1. 2H-MoS₂, pair made of rhenium on the molybdenum site and a hydrogen interstitial defect, 2H polytype, at the measured lattice, charge 0, atom: S with 1 H at 1.39 Å, 2 Mo at 2.45 Å and 1 Re at 2.87 Å, 1.4 Å from the defect: DFT (r2SCAN) Bader charge of S (ground state) -0.36 e, change in the Bader charge of S (from the perfect crystal) 0.26 e
2. aqueous reaction of water with the GaAs model cluster Ga(OH)₂(H₂O)-AsH₂ that breaks the Ga–As bond, 1 further explicit water, in pure water, hydrolysis: ωB97M-V/C-PCM//B3LYP-D4 (remark: this method missed its lab check; includes the metal's uptake of water; the metal may hold too few waters) Gibbs energy of the second transition state relative to the separated reactants (Ga-O forms and Ga-As breaks, 25 °C) 56.6 kJ/mol